BaGaSbO (space group R3m, No. 160) by r2SCAN → electron DOS mass 0.14 mₑ, electron effective mass in the lightest direction 0.06 mₑ, largest principal value of the conduction-band effective mass tensor 0.83 mₑ, energy of the next band above the CBM at the same k-point, relative to the CBM 2.82 eV, density of states effective mass of holes mdh 1.36 mₑ, smallest principal effective mass of holes 0.29 mₑ
SrAg₂Br₄ (space group I422, No. 97) by r2SCAN+rVV10 → average volume per atom 28.0 Å^3/atom
MgTiPt₂ (space group Fm3̄m, No. 225) by PBEsol → magnetization M 0.00 μB per atom
KCdI (space group P4/nmm, No. 129) by HSE06 → theoretical direct band gap 3.17 eV, crystal density 2.74 g/cm3, decomposition energy (negative if stable) 342 meV/atom